Simulation summary

## CuPt-ordered AlGaAs₂
DFT (PBE) results
calculated Eg: 0.68 eV

## ZnHgCdS₃ (P3m1, No. 156)
DFT (PBEsol) results
calculated Eg: 0.47 eV

## Al₄P₃As (Amm2, No. 38)
HSE06@PBE results
calculated Eg: 2.04 eV

## cubic perovskite lanthanum aluminate
revTPSS results
calculated Eg: 3.40 eV
measured: LaAlO3 (perovskite, R-3c): band gap 5.6 eV

## Sb₂SeTe₂, ultrathin sheet
HSE06@PBE results
calculated Eg: 1.18 eV

## Ni₄GeSi₃ (Pm, No. 6)
DFT (PBE) results
calculated Eg: 0.00 eV

## bcc iron (Im3̄m, No. 229)
MS2 results
calculated Eg: 0.00 eV
measured: band gap 0 eV (a metal, no gap)

## Hf₂S₂TeSe (P3m1, No. 156), 1:1 superlattice
revPBE results
calculated Eg: 0.00 eV

## BiSbSTe₂, ultrathin sheet, 2L, parallel, top-layer Te over bottom-layer S
HSE06 hybrid DFT results
calculated Eg: 0.72 eV

## WSeTe, sheet, two layers, turned 180°, Te over Se
BLYP results
calculated Eg: 0.76 eV

## Bi₂Se₂Te, ultrathin sheet, 2L, parallel, top-layer Se over bottom-layer Bi
PBE0@PBE results
calculated Eg: 1.88 eV

## TiAl3-type Ga₃Nb
DFT (PBEsol) results
calculated Eg: 0.00 eV